{"compound": "ScIn7", "space_group": "Fm-3m, No. 225", "method": "r²SCAN", "states at the Fermi level [per eV per atom]": 0.47}